Calculated properties

| crystal | space group | theory | cell volume per atom [Å³/atom] |
|---|---|---|---|
| LaFCl₂ | R3m | HSE06+D3 | 24.5 |